Relaxed structures from a DFT study of N on O's site near the interface of amorphous HfO2 on amorphous InGaZn4O7

They can include metastable forms and reference structures, such as a clean host or a free molecule. Learned potentials proposed many of the starting structures, and made any amorphous part.

A periodic cell (Ga11Hf40In11NO156Zn44, charge +1), relaxed in r2SCAN:
263
Lattice="11 0 0 0 11 0 0 0 26.5684" pbc="T T T"
O 5.105 2.78 0.019
O 2.998 6.455 0.616
O 10.944 7.1 0.588
In 1.505 2.571 0.81
O 6.71 8.982 0.92
O 9.707 9.485 0.975
Zn 7.334 7.155 1.143
O 1.851 10 1.102
Zn 0.031 10.88 1.052
O 5.113 0.028 1.386
O 1.334 4.522 1.422
O 6.185 5.586 1.364
Zn 2.885 8.386 1.351
Zn 5.905 1.82 1.54
In 7.963 10.495 1.609
Zn 3.277 0.089 2.031
O 10.849 1.625 2.01
Zn 4.416 6.024 1.977
Zn 10.158 7.924 2.219
O 7.789 1.445 2.311
O 2.612 1.876 2.445
Zn 5.472 9.202 2.494
O 5.44 3.242 2.736
O 8.898 4.155 2.686
Zn 6.929 4.413 2.738
Ga 9.277 2.387 2.774
O 8.4 7.287 2.814
O 4.17 7.842 2.807
Zn 1.443 5.208 3.181
O 3.43 5.45 3.602
O 6.985 9.981 3.58
Zn 0.959 1.873 3.703
O 0.101 6.538 3.654
In 3.699 3.236 3.761
O 10.255 9.205 3.935
O 3.951 10.584 3.89
In 9.029 5.741 4.146
Zn 5.729 0.262 4.398
O 1.683 3.564 4.405
O 9.943 1.898 4.508
Zn 8.176 8.732 4.478
Ga 3.588 7.074 4.589
O 2.172 8.389 4.553
O 7.099 4.889 4.665
Zn 10.127 10.968 4.731
Ga 0.391 7.98 4.785
O 1.281 0.342 5.07
O 4.952 2.054 5.073
Ga 2.743 10.068 5.13
Zn 6.312 3.365 5.456
O 8.257 7.23 5.685
O 5.046 7.417 5.654
Zn 1.03 4.717 5.906
O 10.038 4.985 5.869
Zn 9.538 3.093 6.101
Zn 6.505 6.163 6.101
O 8.867 10.401 6.095
O 2.37 6.117 6.253
O 5.992 10.857 6.375
Ga 1.172 1.373 6.636
O 0.081 7.948 6.587
O 7.746 2.434 6.719
Zn 5.354 8.992 6.736
Zn 4.657 1.298 6.809
O 3.311 9.556 6.845
Ga 7.671 0.52 6.932
O 0.45 3.02 6.909
O 5.33 4.525 6.871
In 9.447 6.593 7.336
O 2.828 1.166 7.421
Zn 10.178 9.584 7.365
Zn 3.688 5.308 7.478
Zn 1.96 7.657 7.563
O 0.082 0.32 7.69
O 7.616 5.537 7.97
O 6.338 8.348 8.333
In 6.575 3.666 8.403
O 5.226 2.036 8.519
Ga 2.665 10.479 8.455
O 7.692 0.283 8.744
Zn 0.632 3.899 8.708
O 10.687 5.59 8.727
O 9.395 8.406 8.749
O 3.48 6.914 8.836
O 1.463 9.108 8.821
O 2.595 4.166 8.883
Zn 3.302 2.376 9.217
Ga 0.234 0.938 9.433
Zn 4.629 8.371 9.436
Zn 5.742 0.563 9.637
In 6.731 6.468 9.607
O 4.195 10.266 9.583
O 2.033 0.784 9.839
O 10.674 2.611 9.808
In 7.703 9.358 9.793
O 5.338 4.907 10.027
In 10.951 8.955 10.304
Zn 8.27 1.369 10.417
O 7.366 3.134 10.398
In 3.285 5.525 10.446
O 10.101 10.889 10.375
Ga 10.285 5.927 10.464
O 6.052 8.015 10.845
O 8.432 6.13 10.874
O 4.072 2.107 11.041
O 0.548 7.122 11.062
O 6.908 10.997 11.096
Zn 5.572 3.369 11.356
O 8.94 8.878 11.495
In 3.322 10.994 11.524
Zn 8.419 4.273 11.625
O 10.42 4.56 11.718
Zn 10.776 2.635 11.768
O 1.582 9.802 11.923
O 2.29 4.604 12.08
O 3.714 6.901 12.089
Zn 2.069 7.964 12.163
Zn 9.415 10.638 12.237
O 9.086 1.611 12.283
Zn 2.747 2.677 12.398
Zn 8.304 7.394 12.536
Ga 5.17 7.959 12.557
O 4.706 9.747 12.582
Zn 6.375 10.788 12.941
O 1.02 1.828 12.979
Zn 0.575 5.45 13.058
O 5.144 4.017 13.167
O 6.547 7.035 13.407
O 3.714 0.949 13.463
O 8.186 4.112 13.555
Zn 3.485 5.126 13.622
Zn 1.047 10.875 13.688
O 6.541 1.62 13.784
O 1.394 7.122 13.768
Ga 8.271 2.279 13.851
O 9.552 6.669 13.867
O 10.212 9.984 13.871
Zn 6.486 5.095 13.959
Zn 10.747 8.13 14.306
O 7.154 9.593 14.283
O 2.959 3.219 14.394
O 10.943 4.275 14.631
Zn 4.082 10.272 14.597
Hf 4.808 2.239 14.681
O 4.519 8.215 14.726
O 2.186 9.746 14.889
Hf 1.145 2.701 14.985
O 9.312 1.527 15.171
Hf 9.282 5.258 15.318
Hf 2.581 7.722 15.402
Hf 8.741 10.331 15.361
O 3.105 5.763 15.457
Hf 6.509 7.844 15.512
O 0.975 0.876 15.637
O 7.263 5.894 15.6
O 4.77 0.687 16.023
O 5.109 3.768 16.053
O 0.644 7.962 16.138
O 8.472 8.343 16.091
O 8.204 3.763 16.229
O 7.537 0.458 16.546
O 10.24 10.006 16.625
O 1.859 3.305 16.815
Hf 1.303 10.264 16.859
O 5.38 6.543 17.016
O 5.884 9.085 17.019
Hf 3.403 4.639 17.137
O 9.82 6.02 17.106
Hf 8.746 2.059 17.204
O 2.893 8.74 17.194
Hf 6.607 4.705 17.364
Hf 10.086 8.029 17.432
Hf 5.846 0.052 17.667
O 10.27 3.506 18.045
O 1.949 0.652 18.12
Hf 4.479 7.911 18.181
O 10.154 1.023 18.299
O 7.245 2.837 18.312
O 2.996 6.206 18.384
Hf 0.919 2.277 18.491
O 4.904 4.255 18.521
O 0.327 9.353 18.648
O 7.705 5.823 18.75
O 8.75 8.635 18.894
O 7.494 0.243 19.012
O 4.706 9.864 18.975
O 5.106 1.459 19.224
O 2.322 3.751 19.228
Hf 9.615 5.106 19.161
O 0.294 6.767 19.319
Hf 9.366 10.573 19.573
O 5.607 7.372 19.833
Hf 4.197 3.184 20.084
Hf 1.845 5.618 20.113
Hf 7.667 7.592 20.223
Hf 7.211 1.962 20.279
O 8.647 3.628 20.348
Hf 1.078 8.744 20.372
O 0.595 1.939 20.515
Hf 4.377 10.936 20.594
O 10.955 4.61 20.734
O 2.721 7.497 20.746
O 2.416 10.25 20.709
O 8.983 1.103 20.841
O 9.01 6.365 20.935
O 5.91 3.379 21.117
O 10.902 10.325 21.065
O 3.343 1.622 21.202
O 3.507 4.828 21.289
O 8.393 9.483 21.258
O 6.191 0.519 21.45
Hf 9.954 2.747 21.564
Hf 4.72 7.361 21.696
Hf 1.535 0.76 21.827
O 4.83 9.398 21.852
O 0.028 7.923 22.038
O 6.789 7.903 22.107
O 1.403 5.804 22.364
Hf 10.22 5.895 22.491
Hf 6.776 9.956 22.57
O 7.95 2.572 22.674
O 5.766 5.881 22.676
Hf 10.033 9.856 22.942
O 1.777 2.737 22.956
Hf 6.55 4.062 22.957
O 10.861 1.057 23.059
O 10.377 3.915 23.21
Hf 2.794 4.398 23.16
O 1.391 9.755 23.204
O 3.639 7.503 23.422
Hf 1.603 7.644 23.441
O 8.316 5.464 23.467
O 8.352 10.885 23.52
O 4.614 3.544 23.621
O 8.929 8.22 23.757
Hf 7.158 7.095 24.087
O 3.116 0.381 24.236
O 5.791 0.794 24.362
O 6.227 8.974 24.42
O 10.975 6.707 24.473
Hf 7.775 1.466 24.628
Hf 0.391 2.476 24.572
O 2.493 5.658 24.752
Zn 9.1 4.192 24.922
Hf 4.214 2.067 25.01
O 7.13 3.559 24.951
O 10.632 9.775 24.962
O 9.489 2.187 25.235
O 5.67 6.166 25.276
Hf 1.741 10.268 25.296
O 2.365 2.97 25.443
Hf 3.946 7.117 25.441
O 1.982 8.235 25.362
N 3.606 0.157 25.719
O 10.972 4.182 25.744
Hf 9.863 8.07 25.682
O 8.18 7.023 25.934
O 0.783 0.978 26.048
Hf 5.626 10.22 25.969
O 7.389 0.331 26.298
Zn 6.019 4.487 26.305
Hf 1.125 5.713 26.353
O 4.363 8.675 26.536

A periodic cell (Ga11Hf40In11NO156Zn44, charge +2, net moment 1 μB), relaxed in r2SCAN:
263
Lattice="11 0 0 0 11 0 0 0 26.5684" pbc="T T T"
O 5.119 2.859 0.093
O 3.01 6.491 0.61
O 10.913 7.072 0.581
In 1.46 2.598 0.819
O 6.69 8.991 0.943
O 9.731 9.472 0.988
O 1.858 10.008 1.112
Zn 0.052 10.876 1.099
Zn 7.351 7.166 1.169
O 5.114 0.089 1.329
O 1.359 4.554 1.42
O 6.196 5.606 1.386
Zn 2.898 8.411 1.372
Zn 5.93 1.849 1.597
In 8.002 10.482 1.64
Zn 3.288 0.107 2.036
O 10.85 1.637 2.01
Zn 4.42 6.037 1.983
Zn 10.172 7.919 2.229
O 7.808 1.449 2.295
O 2.616 1.893 2.43
Zn 5.476 9.219 2.562
O 8.912 4.172 2.69
Ga 9.28 2.405 2.786
O 5.475 3.252 2.799
Zn 6.945 4.447 2.762
O 8.406 7.311 2.825
O 4.178 7.852 2.797
Zn 1.446 5.229 3.185
O 3.437 5.459 3.597
O 0.109 6.564 3.647
O 6.999 10.006 3.585
Zn 0.968 1.887 3.707
In 3.698 3.249 3.764
O 10.27 9.229 3.939
O 3.988 10.574 3.864
In 9.038 5.765 4.159
Zn 5.745 0.296 4.415
O 1.684 3.582 4.395
O 9.955 1.91 4.511
O 2.187 8.403 4.542
Zn 8.202 8.779 4.529
Ga 3.579 7.062 4.621
O 7.121 4.899 4.684
Zn 10.151 10.986 4.747
Ga 0.406 8.002 4.785
O 1.312 0.359 5.062
O 4.937 2.058 5.086
Ga 2.769 10.079 5.117
Zn 6.306 3.373 5.45
O 5.064 7.431 5.639
O 8.27 7.247 5.694
Zn 1.042 4.73 5.907
O 10.055 5.002 5.87
Zn 9.545 3.111 6.106
Zn 6.515 6.175 6.112
O 8.87 10.395 6.086
O 2.397 6.133 6.231
O 6.005 10.866 6.375
Ga 1.185 1.386 6.635
O 0.099 7.955 6.585
O 7.754 2.44 6.71
Zn 5.365 8.999 6.734
Zn 4.666 1.3 6.825
O 3.33 9.576 6.833
Ga 7.685 0.529 6.931
O 0.464 3.034 6.902
O 5.333 4.531 6.867
In 9.457 6.603 7.342
O 2.834 1.177 7.429
Zn 10.197 9.59 7.367
Zn 3.696 5.311 7.484
Zn 1.965 7.665 7.566
O 0.074 0.34 7.674
O 7.621 5.544 7.965
O 6.346 8.352 8.327
In 6.582 3.672 8.398
O 5.232 2.044 8.527
Ga 2.673 10.489 8.451
O 7.702 0.29 8.74
Zn 0.636 3.904 8.708
O 10.695 5.596 8.726
O 9.405 8.413 8.744
O 3.476 6.922 8.83
O 1.461 9.127 8.806
O 2.599 4.175 8.878
Zn 3.303 2.384 9.22
Ga 0.235 0.943 9.424
Zn 4.635 8.377 9.424
Zn 5.748 0.567 9.639
In 6.735 6.471 9.603
O 4.199 10.271 9.579
O 2.033 0.788 9.837
O 10.679 2.616 9.807
In 7.712 9.363 9.785
O 5.336 4.915 10.022
In 10.957 8.962 10.302
Zn 8.274 1.379 10.406
O 7.368 3.143 10.395
In 3.283 5.53 10.443
O 10.103 10.891 10.365
Ga 10.291 5.931 10.463
O 6.054 8.02 10.836
O 8.436 6.136 10.87
O 4.069 2.11 11.043
O 0.559 7.126 11.051
O 6.916 10.998 11.092
Zn 5.572 3.375 11.348
In 3.32 -0.001 11.517
O 8.943 8.88 11.49
Zn 8.424 4.279 11.62
O 10.423 4.565 11.72
Zn 10.784 2.639 11.767
O 1.581 9.806 11.922
O 2.289 4.606 12.08
O 3.713 6.899 12.091
Zn 2.072 7.967 12.153
Zn 9.411 10.644 12.225
O 9.089 1.619 12.271
Zn 2.748 2.681 12.402
Zn 8.298 7.397 12.526
Ga 5.17 7.964 12.536
O 4.699 9.748 12.577
Zn 6.369 10.786 12.929
O 1.017 1.832 12.995
Zn 0.582 5.452 13.055
O 5.145 4.016 13.163
O 6.537 7.04 13.4
O 3.708 0.951 13.464
O 8.188 4.118 13.555
Zn 3.493 5.136 13.611
Zn 1.041 10.884 13.68
O 6.538 1.616 13.775
Ga 8.264 2.281 13.83
O 1.384 7.135 13.757
O 9.54 6.676 13.864
O 10.208 9.998 13.865
Zn 6.484 5.098 13.95
Zn 10.736 8.14 14.284
O 7.137 9.594 14.283
O 2.966 3.228 14.4
O 10.945 4.286 14.638
Zn 4.076 10.276 14.595
Hf 4.809 2.236 14.674
O 4.504 8.231 14.735
O 2.168 9.777 14.902
Hf 1.15 2.716 14.987
O 9.287 1.524 15.158
Hf 9.277 5.265 15.309
Hf 8.728 10.339 15.347
O 3.099 5.78 15.445
Hf 2.565 7.736 15.387
Hf 6.497 7.846 15.497
O 7.253 5.898 15.597
O 0.949 0.916 15.69
O 4.772 0.686 16.024
O 5.117 3.771 16.046
O 0.626 7.97 16.125
O 8.459 8.345 16.078
O 8.202 3.771 16.231
O 7.538 0.448 16.564
O 10.22 10.015 16.62
O 1.87 3.328 16.826
Hf 1.284 10.268 16.863
O 5.353 6.514 17.014
O 5.877 9.067 17.022
Hf 3.417 4.658 17.116
O 9.808 6.02 17.111
Hf 8.749 2.061 17.183
O 2.871 8.725 17.197
Hf 6.598 4.692 17.349
Hf 10.06 8.034 17.404
Hf 5.84 0.034 17.662
O 10.264 3.501 18.043
O 1.946 0.634 18.147
Hf 4.464 7.899 18.168
O 10.139 1.018 18.299
O 7.24 2.808 18.303
O 2.988 6.19 18.401
Hf 0.922 2.273 18.465
O 4.899 4.235 18.519
O 0.3 9.342 18.641
O 7.691 5.819 18.755
O 8.734 8.616 18.889
O 7.467 0.195 19.035
O 4.692 9.848 18.973
O 5.107 1.441 19.234
Hf 9.608 5.095 19.154
O 2.307 3.72 19.265
O 0.303 6.755 19.343
Hf 9.358 10.559 19.551
O 5.577 7.344 19.829
Hf 4.195 3.166 20.076
Hf 1.84 5.592 20.114
Hf 7.646 7.545 20.184
Hf 7.194 1.933 20.262
O 8.62 3.614 20.349
Hf 1.062 8.707 20.355
O 0.566 1.939 20.499
Hf 4.364 10.913 20.592
O 10.93 4.595 20.737
O 2.405 10.217 20.715
O 8.97 1.082 20.837
O 2.701 7.47 20.781
O 8.995 6.344 20.931
O 5.905 3.35 21.131
O 10.897 10.302 21.053
O 3.325 1.599 21.195
O 3.525 4.822 21.299
O 8.41 9.454 21.267
O 6.173 0.504 21.476
Hf 9.927 2.736 21.555
Hf 4.706 7.329 21.692
Hf 1.502 0.753 21.769
O 4.827 9.369 21.845
O 0.024 7.894 22.032
O 6.78 7.86 22.082
O 1.394 5.758 22.365
Hf 10.205 5.87 22.479
Hf 6.784 9.909 22.531
O 7.966 2.549 22.698
O 5.745 5.861 22.719
Hf 9.998 9.822 22.902
O 1.782 2.72 22.964
Hf 6.573 4.046 22.951
O 10.875 1.019 23.067
O 10.372 3.891 23.213
Hf 2.802 4.379 23.151
O 1.389 9.708 23.216
O 3.635 7.524 23.431
Hf 1.598 7.589 23.42
O 8.303 5.436 23.468
O 8.332 10.864 23.501
O 4.63 3.526 23.648
O 8.923 8.176 23.734
Hf 7.143 7.081 24.074
O 3.066 0.437 24.303
O 6.253 8.98 24.411
O 5.78 0.819 24.493
O 10.957 6.669 24.463
Hf 7.812 1.443 24.628
Hf 0.411 2.454 24.566
O 2.514 5.647 24.742
Zn 9.122 4.17 24.915
O 7.124 3.539 24.959
O 10.563 9.766 24.954
Hf 4.3 2.147 25.077
O 9.504 2.185 25.244
Hf 1.598 10.196 25.248
O 5.662 6.2 25.308
Hf 3.941 7.143 25.438
O 1.909 8.19 25.368
O 2.406 2.908 25.471
N 3.504 0.117 25.581
O 0.027 4.151 25.748
Hf 9.844 8.03 25.673
O 8.156 7.02 25.937
O 0.794 0.953 26.046
Hf 5.712 10.212 26.01
O 7.496 0.257 26.284
Zn 6.081 4.536 26.32
Hf 1.14 5.73 26.349
O 4.306 8.781 26.459

A periodic cell (Ga11Hf40In11NO156Zn44, charge +3), relaxed in r2SCAN:
263
Lattice="11 0 0 0 11 0 0 0 26.5684" pbc="T T T"
O 4.949 3.38 0.417
O 3.071 6.763 0.619
O 10.885 7.014 0.616
O 4.957 0.673 0.682
In 1.367 2.69 0.827
O 9.699 9.473 1.037
Zn 10.97 10.915 1.026
O 6.341 9.095 1.055
O 1.911 10.076 1.062
Zn 7.317 7.317 1.223
O 1.589 4.674 1.424
O 6.189 5.761 1.514
Zn 5.972 2.096 1.607
Zn 2.77 8.483 1.62
In 7.95 10.464 1.66
Zn 3.394 0.274 1.827
O 10.813 1.691 1.991
Zn 4.356 6.062 2.005
O 7.781 1.479 2.21
Zn 10.171 7.927 2.249
O 2.596 1.952 2.396
O 8.905 4.224 2.695
Ga 9.235 2.446 2.778
Zn 6.939 4.576 2.821
O 8.38 7.413 2.862
O 4.1 7.841 2.87
Zn 5.489 9.069 2.945
O 5.622 3.211 3.109
Zn 1.429 5.271 3.205
O 3.448 5.452 3.644
O 7.009 10.063 3.611
O 4.068 10.585 3.646
Zn 0.943 1.917 3.682
O 0.114 6.623 3.656
In 3.665 3.263 3.765
O 10.309 9.276 3.959
In 9.027 5.832 4.184
Zn 5.747 0.422 4.415
O 1.634 3.617 4.365
O 9.92 1.93 4.489
O 2.211 8.456 4.58
Zn 8.267 8.881 4.638
O 7.156 4.922 4.749
Zn 10.188 0.031 4.754
Ga 3.53 7.013 4.751
Ga 0.427 8.051 4.815
O 1.379 0.429 5.026
Ga 2.845 10.163 5.003
O 4.775 2.024 5.159
Zn 6.212 3.37 5.38
O 5.087 7.475 5.612
O 8.271 7.291 5.719
Zn 1.019 4.729 5.904
O 10.049 5.034 5.867
Zn 9.511 3.149 6.086
Zn 6.512 6.188 6.147
O 8.906 10.401 6.081
O 2.403 6.127 6.24
O 6.078 10.882 6.317
Ga 1.196 1.418 6.628
O 0.098 7.93 6.601
O 7.74 2.451 6.681
Zn 5.406 9.034 6.735
O 3.489 9.845 6.723
O 5.323 4.538 6.848
Ga 7.72 0.551 6.931
Zn 4.636 1.178 6.874
O 0.435 3.051 6.884
In 9.44 6.608 7.362
Zn 10.231 9.593 7.388
O 2.796 1.267 7.502
Zn 3.698 5.269 7.527
O 0.08 0.354 7.649
Zn 1.841 7.522 7.688
O 7.619 5.536 7.965
O 6.352 8.341 8.319
In 6.588 3.644 8.358
Ga 2.686 10.507 8.42
O 5.249 2.017 8.521
O 7.724 0.282 8.733
Zn 0.628 3.893 8.703
O 10.753 5.629 8.708
O 9.426 8.412 8.746
O 1.474 9.136 8.739
O 3.447 6.905 8.837
O 2.59 4.172 8.887
Zn 3.306 2.38 9.228
Ga 0.244 0.933 9.414
Zn 4.639 8.356 9.41
In 6.741 6.439 9.621
O 4.205 10.253 9.552
Zn 5.753 0.563 9.661
O 10.687 2.604 9.801
In 7.727 9.349 9.78
O 2.026 0.742 9.863
O 5.329 4.893 10.004
In 10.997 8.968 10.312
Zn 8.287 1.364 10.401
O 7.379 3.13 10.373
O 10.113 10.877 10.353
In 3.284 5.507 10.462
Ga 10.324 5.926 10.458
O 6.051 7.996 10.827
O 8.466 6.117 10.854
O 4.081 2.08 11.031
O 0.612 7.118 11.002
O 6.93 10.973 11.087
Zn 5.584 3.348 11.325
O 8.963 8.863 11.487
In 3.324 10.963 11.506
Zn 8.451 4.253 11.6
O 10.45 4.549 11.701
Zn 10.806 2.616 11.766
O 1.583 9.764 11.912
O 2.302 4.561 12.089
O 3.727 6.863 12.103
Zn 2.084 7.931 12.163
Zn 9.43 10.621 12.231
O 9.109 1.591 12.263
Zn 2.764 2.636 12.411
Zn 8.319 7.378 12.517
Ga 5.182 7.935 12.543
O 4.712 9.723 12.569
Zn 6.394 10.745 12.93
O 1.027 1.801 13
O 5.157 3.972 13.149
Zn 0.603 5.396 13.067
O 3.719 0.925 13.448
O 6.562 7.011 13.386
O 8.203 4.078 13.533
Zn 3.514 5.093 13.606
Zn 1.048 10.852 13.684
O 6.559 1.574 13.774
Ga 8.283 2.242 13.825
O 9.558 6.638 13.843
O 1.39 7.088 13.754
Zn 6.499 5.067 13.914
O 10.219 9.957 13.878
Zn 10.747 8.097 14.289
O 7.156 9.559 14.295
O 2.978 3.189 14.424
O 10.958 4.234 14.634
Zn 4.089 10.241 14.579
Hf 4.828 2.195 14.662
O 4.529 8.19 14.717
O 2.187 9.728 14.881
Hf 1.164 2.667 15.005
O 9.306 1.481 15.157
Hf 9.28 5.22 15.276
O 3.12 5.74 15.43
Hf 2.587 7.697 15.371
Hf 8.754 10.277 15.373
Hf 6.52 7.806 15.495
O 7.253 5.851 15.575
O 0.962 0.852 15.676
O 4.788 0.644 16.01
O 5.132 3.731 16.036
O 0.648 7.934 16.123
O 8.483 8.288 16.085
O 8.211 3.727 16.214
O 7.567 0.4 16.584
O 10.235 9.962 16.673
O 1.879 3.264 16.854
Hf 1.299 10.211 16.854
O 5.376 6.49 17.012
O 5.89 9.03 17.029
Hf 3.42 4.603 17.082
O 9.797 5.954 17.075
Hf 8.779 2.026 17.165
O 2.9 8.689 17.172
Hf 6.605 4.66 17.32
Hf 10.104 7.945 17.432
Hf 5.846 10.992 17.65
O 10.281 3.446 18.051
O 1.938 0.581 18.154
Hf 4.472 7.871 18.162
O 10.135 0.979 18.344
O 7.253 2.762 18.277
O 2.975 6.143 18.363
Hf 0.928 2.213 18.523
O 4.901 4.208 18.501
O 7.704 5.779 18.744
O 0.38 9.243 18.657
O 8.768 8.562 18.897
O 4.68 9.831 18.974
O 7.447 0.136 19.057
Hf 9.616 5.038 19.143
O 5.109 1.433 19.236
O 0.219 6.608 19.246
O 2.299 3.694 19.299
Hf 9.34 10.518 19.569
O 5.575 7.287 19.83
Hf 4.189 3.17 20.068
Hf 1.828 5.593 20.054
Hf 7.192 1.911 20.213
Hf 7.651 7.476 20.164
O 8.617 3.543 20.362
Hf 1.107 8.775 20.405
O 0.604 1.901 20.566
Hf 4.379 10.922 20.589
O 2.695 7.464 20.706
O 10.913 4.553 20.774
O 2.423 10.263 20.78
O 8.928 1.047 20.866
O 8.944 6.254 20.968
O 5.919 3.338 21.13
O 10.883 10.296 21.076
O 3.34 1.629 21.214
O 3.563 4.875 21.271
O 8.402 9.386 21.251
O 6.171 0.502 21.496
Hf 9.946 2.676 21.565
Hf 4.694 7.277 21.677
O 4.855 9.323 21.789
Hf 1.58 0.763 21.911
O 10.981 7.835 21.989
O 6.776 7.772 22.08
O 1.391 5.751 22.362
Hf 10.214 5.8 22.458
Hf 6.8 9.86 22.46
O 7.981 2.562 22.833
O 5.647 5.835 22.858
Hf 10.04 9.756 22.917
O 1.719 2.848 23.03
Hf 6.475 3.995 22.954
O 10.791 1.033 23.055
Hf 2.843 4.421 23.126
O 1.349 9.607 23.184
O 10.328 3.865 23.254
O 3.543 7.547 23.374
Hf 1.517 7.568 23.407
O 8.352 10.793 23.482
O 8.187 5.375 23.557
O 4.574 3.431 23.653
O 8.957 8.112 23.74
O 2.58 0.54 23.988
Hf 7.136 7.106 24.094
O 6.271 8.996 24.357
O 5.858 0.793 24.544
O 10.921 6.522 24.478
Hf 7.885 1.352 24.604
Hf 0.377 2.356 24.562
Zn 8.941 4.078 24.736
O 2.699 5.593 24.812
O 6.785 3.355 25.03
O 10.657 9.706 24.967
N 3.107 0.976 25.223
Hf 4.76 2.333 25.335
Hf 1.784 10.176 25.325
O 9.439 2.361 25.36
O 5.633 6.451 25.426
Hf 3.883 7.369 25.375
O 1.753 8.033 25.381
O 2.629 2.341 25.53
Hf 9.895 7.996 25.672
O 0.541 3.978 25.783
O 3.883 9.36 25.791
O 0.665 0.881 26.029
O 8.104 7.194 26.006
Hf 5.764 10.227 25.952
O 7.64 0.107 26.235
Hf 1.26 5.818 26.341
Zn 6.039 4.821 26.372
